DFT results

polar orthorhombic (Pca21) HfO2 with Mn on 3.12% of the cation sites and compensating vacancies on 1.56% of the O sites (stress-free, one quasi-random Hf31MnO63 cell, single domain, axis 1 the long one and 3 along the polarization as counted from fluorite) was studied in r2SCAN (remark: not checked against measurements), where its elastic constant C11 equals 373 GPa, its elastic constant C22 equals 399 GPa, its elastic constant C33 equals 400 GPa, its elastic constant C23 equals 130 GPa, its elastic constant C13 equals 110 GPa and its elastic constant C12 equals 141 GPa.

Within r2SCAN, cation-codoped polar orthorhombic HfO$_2$ containing Al (6.25% of cation sites) and Ta (6.25% of cation sites) ((001) film, -2% biaxial strain, Hf$_{28}$Al$_2$Ta$_2$O$_{64}$ SQS cell, single domain, axis 1 = long axis, axis 3 ∥ P (fluorite reference)) (remark: not checked against measurements) is found to have an elastic constant C11 of 438 GPa, an elastic constant C22 of 416 GPa, an elastic constant C33 of 427 GPa, an elastic constant C23 of 153 GPa, an elastic constant C13 of 127 GPa and an elastic constant C12 of 184 GPa.

wurtzite-structure GaN with 16.7% of its cation sites occupied by B ((0001) film, +2% biaxial strain, one Ga$_{40}$B$_8$N$_{48}$ SQS, single-domain) was studied in r2SCAN+rVV10 (remark: not checked against measurements), where its elastic constant C11 equals 347 GPa, its elastic constant C12 equals 108 GPa, its elastic constant C13 equals 97 GPa, its elastic constant C33 equals 408 GPa and its elastic constant C44 equals 111 GPa.

Within r2SCAN, wurtzite-structure AlN with 8.33% of its cation sites occupied by B ((0001) film, +1% biaxial strain, one Al$_{44}$B$_4$N$_{48}$ SQS, single-domain) (remark: not checked against measurements) is found to have an elastic constant C11 of 400 GPa, an elastic constant C12 of 126 GPa, an elastic constant C13 of 109 GPa, an elastic constant C33 of 367 GPa and an elastic constant C44 of 131 GPa.

Within r2SCAN, Ca-doped polar orthorhombic Hf$_{0.5}$Zr$_{0.5}$O$_2$ (Pca2₁) with Ca on 3.12% of cation sites and charge-compensating vacancies on 1.56% of O sites ((001) film, -1% biaxial strain, Zr$_{16}$Hf$_{15}$CaO$_{63}$ SQS cell, single domain, axis 1 = long axis, axis 3 ∥ P (fluorite reference)) (remark: not checked against measurements) is found to have an elastic constant C11 of 397 GPa, an elastic constant C22 of 394 GPa, an elastic constant C33 of 403 GPa, an elastic constant C23 of 138 GPa, an elastic constant C13 of 125 GPa and an elastic constant C12 of 167 GPa.

Within r2SCAN, wurtzite AlN alloyed with Zn and Hf at 25% and 25% of the cation sites, respectively (fully relaxed, single Al$_{24}$Zn$_{12}$Hf$_{12}$N$_{48}$ SQS, single domain) (remark: not checked against measurements) is found to have an elastic constant C11 of 282 GPa, an elastic constant C12 of 138 GPa, an elastic constant C13 of 124 GPa, an elastic constant C33 of 200 GPa and an elastic constant C44 of 86 GPa.

Hf-doped wurtzite AlN with Hf on 6.25% of cation sites and charge-compensating vacancies on 2.08% of cation sites ((0001) film, -1% biaxial strain, one Al$_{44}$Hf$_3$N$_{48}$ SQS, single-domain) was studied in r2SCAN+rVV10 (remark: not checked against measurements), where its elastic constant C11 equals 386 GPa, its elastic constant C12 equals 153 GPa, its elastic constant C13 equals 112 GPa, its elastic constant C33 equals 356 GPa and its elastic constant C44 equals 107 GPa.

Within r2SCAN+rVV10, Ti-doped polar orthorhombic Hf$_{0.5}$Zr$_{0.5}$O$_2$ (Pca2₁) with Ti on 12.5% of cation sites ((001) film, 0% biaxial strain, Hf$_{14}$Zr$_{14}$Ti$_4$O$_{64}$ SQS cell, single domain, axis 1 = long axis, axis 3 ∥ P (fluorite reference)) (remark: not checked against measurements) is found to have an elastic constant C11 of 295 GPa, an elastic constant C22 of 379 GPa, an elastic constant C33 of 369 GPa, an elastic constant C23 of 110 GPa, an elastic constant C13 of 65 GPa and an elastic constant C12 of 103 GPa.

wurtzite Al$_{0.75}$Sc$_{0.25}$N alloyed with Zn and Hf at 8.33% and 8.33% of the cation sites, respectively (fully relaxed, single Al$_{28}$Sc$_{12}$Hf$_4$Zn$_4$N$_{48}$ SQS, single domain) was studied in r2SCAN+rVV10 (remark: not checked against measurements), where its elastic constant C11 equals 299 GPa, its elastic constant C12 equals 147 GPa, its elastic constant C13 equals 134 GPa, its elastic constant C33 equals 207 GPa and its elastic constant C44 equals 95 GPa.

wurtzite AlN alloyed with Mg and Si at 8.33% and 8.33% of the cation sites, respectively ((0001) film, +2% biaxial strain, one Al$_{40}$Mg$_4$Si$_4$N$_{48}$ SQS, single-domain) was studied in LDA (remark: not checked against measurements), where its elastic constant C11 equals 345 GPa, its elastic constant C12 equals 112 GPa, its elastic constant C13 equals 110 GPa, its elastic constant C33 equals 289 GPa and its elastic constant C44 equals 118 GPa.

wurtzite AlN with an Y cation site fraction of 25% and every dopant column along c fully occupied (no external stress, supercell composition Al$_{36}$Y$_{12}$N$_{48}$, one polar domain) was studied in r2SCAN+rVV10 (remark: not checked against measurements), where its elastic constant C11 equals 278 GPa, its elastic constant C12 equals 137 GPa, its elastic constant C13 equals 106 GPa, its elastic constant C33 equals 285 GPa and its elastic constant C44 equals 89 GPa.

Within r2SCAN+rVV10, Be-doped polar orthorhombic Hf$_{0.5}$Zr$_{0.5}$O$_2$ (Pca2₁) with Be on 9.38% of cation sites and charge-compensating vacancies on 4.69% of O sites (cell and ions relaxed to zero stress, single Zr$_{15}$Hf$_{14}$Be$_3$O$_{61}$ SQS cell, single-domain state, 1 along the long axis, 3 along P measured from the fluorite phase) (remark: not checked against measurements) is found to have an elastic constant C11 of 338 GPa, an elastic constant C22 of 335 GPa, an elastic constant C33 of 346 GPa, an elastic constant C23 of 121 GPa, an elastic constant C13 of 118 GPa and an elastic constant C12 of 138 GPa.

Within LDA, wurtzite Ga0.75Sc0.25N with Gd on 2.08% of the cation sites (stress-free, one quasi-random Ga35Sc12GdN48 cell, single domain) (remark: not checked against measurements) is found to have an elastic constant C11 of 295 GPa, an elastic constant C12 of 145 GPa, an elastic constant C13 of 125 GPa, an elastic constant C33 of 258 GPa and an elastic constant C44 of 76 GPa.

Be-doped polar orthorhombic ZrO$_2$ (Pca2₁) with Be on 3.12% of cation sites and charge-compensating vacancies on 1.56% of O sites ((001) film, 0% biaxial strain, Zr$_{31}$BeO$_{63}$ SQS cell, single domain, axis 1 = long axis, axis 3 ∥ P (fluorite reference)) was studied in PBEsol (remark: not checked against measurements), where its elastic constant C11 equals 334 GPa, its elastic constant C22 equals 354 GPa, its elastic constant C33 equals 345 GPa, its elastic constant C23 equals 116 GPa, its elastic constant C13 equals 109 GPa and its elastic constant C12 equals 135 GPa.

In-doped polar orthorhombic Hf$_{0.5}$Zr$_{0.5}$O$_2$ (Pca2₁) with In on 18.8% of cation sites and charge-compensating vacancies on 4.69% of O sites (cell and ions relaxed to zero stress, single Hf$_{13}$Zr$_{13}$In$_6$O$_{61}$ SQS cell, single-domain state, 1 along the long axis, 3 along P measured from the fluorite phase) was studied in PBEsol (remark: not checked against measurements; the polar phase is strongly distorted; a more distorted form of the stress-free polar phase is lower), where its elastic constant C11 equals 333 GPa, its elastic constant C22 equals 368 GPa, its elastic constant C33 equals 351 GPa, its elastic constant C23 equals 127 GPa, its elastic constant C13 equals 106 GPa and its elastic constant C12 equals 134 GPa.

Within HSE06, wurtzite-structure AlN with 8.33% of its cation sites occupied by Gd (fully relaxed, single Al$_{44}$Gd$_4$N$_{48}$ SQS, single domain) (remark: not checked against measurements) is found to have an elastic constant C11 of 354 GPa, an elastic constant C12 of 139 GPa, an elastic constant C13 of 116 GPa, an elastic constant C33 of 331 GPa and an elastic constant C44 of 107 GPa.